DFT results

m-HfO2, La(Hf)-Si(Hf), charge 0, spin 1/2, about C1 symmetry, nucleus: Hf with 7 O at 2.01 to 2.33 Å, 2.11 Å from the atom with the most spin by r²SCAN on HSE06 geometries (remark: a lower, rearranged state exists; the isotropic part lacks core polarization) → isotropic ¹⁷⁷Hf hyperfine coupling a -12.8 MHz, axial ¹⁷⁷Hf hyperfine coupling b (A∥ = a + 2b) 0.49 MHz